First-principles data

1. Hf3ZrSe8, sheet, +3% uniaxial strain along a shortest lattice vector: PBEsol computed band gap 0.45 eV
2. Ge5SiN8 (Pm): HSE06@PBE computed band gap 3.84 eV
3. ordered ZrSi0.5Ge0.5O4 (Imm2): r2SCAN mean electron effective mass 0.55 electron masses
4. Ag3CdNiSe4 (P-43m), +1% uniaxial strain along [001]: PET-OMat-S (machine-learned potential) volume 25.4 Å³ per atom
5. PdHf2 (Fm-3m), on the lattice of PdAl2: PBE computed band gap 0.00 eV
6. Ca2VRuO6 (P21/c): PBE+U volume 11.4 Å³ per atom
7. NaAuRe2O8 (I-4): HSE06@PBE computed band gap 2.66 eV
8. Co2Ag3Cu11 (P3m1): EAM (force field) bulk modulus 122 GPa
9. ordered CuSn0.5Ge0.5O3 (R3): PBE density 6.265 g/cm³, mean distance to the nearest neighbour 1.981 Å, lattice constant a 5.215 Å, lattice constant c 13.99 Å, mean distance from the Cu site to its 6 nearest neighbours 2.151 Å
10. Co2PCl (R3m): rev-vdW-DF2 net magnetic moment 0.38 μB per atom
11. TiSnSe4 (P3m1), +2.25% uniaxial strain along [0001]: r2SCAN+rVV10 lowest optical phonon at the zone centre (negative if imaginary) 16.92 cm⁻¹
12. ordered W0.5Mo0.5 (Cmmm): PBEsol (remark: doubtful: it includes the strain energy of another functional's geometry) energy relative to the P4/mmm structure 1.96 meV/atom
13. Ta2VSi6 (C222), -3% biaxial strain in the (001) plane: SevenNet-l3i5 (machine-learned potential) volume 13.7 Å³ per atom
14. SbTe2 (P-3m1): rev-vdW-DF2 (remark: doubtful: the k-mesh, or the interpolation on it, may be too coarse) density of states within about 0.2 eV of the Fermi level 0.792 states/eV per atom, mean Fermi velocity 7.650 10⁵ m/s
15. Co3Ga2Sn2 (Cm): SevenNet-l3i5 (machine-learned potential) formation energy -0.17 eV per atom
16. molybdenum ditelluride, 2D sheet: r2SCAN (remark: without LO-TO splitting) highest zone-center phonon frequency 293 cm⁻¹